Simulation summary

With r2SCAN, we obtain for Mg₂RbCsSb₂ (space group #99) a static dielectric constant of 11.0.
Calculations on Be2Cd3SeS4 (space group Cm) with PBEsol yield a static dielectric constant of 9.5.